Computed values

DFT (r2SCAN) run on LiSbO3 (R3c), metal: Li, role: cathode finished: average discharge voltage to a 1.5 V cutoff vs. Li metal = 2.09 V, Li storage capacity down to 1.5 V = 303 mAh/g, volume change on Li uptake down to 1.5 V = 50 %